Within r²SCAN+rVV10 shifted to the HSE06 gap, α-bismuth monoiodide is found to have a refractive index at 589 nm for light polarized at 8° to a of 3.65, a nb(589 nm) of 3.88 and a refractive index approximately perpendicular to (001) at a wavelength of 589 nm of 4.00. Tl6SnCl8 [R-3, #148] was studied in r²SCAN+rVV10 shifted to the HSE06 gap, where its ordinary-ray index of refraction at a wavelength of 589 nm equals 2.22 and its refractive index nc at 589 nm equals 2.24. C4H8CuO6 [P-1, #2] was studied in r²SCAN+rVV10 shifted to the HSE06 gap, where its refractive index at 589 nm for light polarized at 4° to a equals 1.57, its refractive index approximately perpendicular to (001) at a wavelength of 589 nm equals 1.58 and its n(589 nm) at 15° from the b axis equals 1.62. Within r²SCAN+U shifted to the HSE06 gap, Li2CrO2F [P-3m1] is found to have an ordinary-ray index of refraction at a wavelength of 589 nm of 1.90 and a refractive index nc at 589 nm of 1.78.